First-principles data

Within DFT-r2SCAN, La₂AgAl₃ [P6/mmm, No. 191] is found to have a shear modulus μ of 41 GPa and a Young's modulus of 100 GPa. Within DFT-r2SCAN, zircon-type PaSiO₄ is found to have a shear modulus μ of 65.2 GPa and a Young's modulus of 175 GPa. Tl₂BaSnS₄ [Cc, No. 9] was studied in r2SCAN+rVV10, where its shear modulus μ equals 10 GPa and its Young's modulus equals 26 GPa. YPd₂Be₂ [I4/mmm, No. 139] was studied in DFT-r2SCAN, where its shear modulus μ equals 55 GPa and its Young's modulus equals 142 GPa.